First-principles data

formula; symmetry; theory; remark; mh* (harmonic average over directions) [m0]
CsRbCaClI3; Imm2; r2SCAN-L; doubtful; 1.657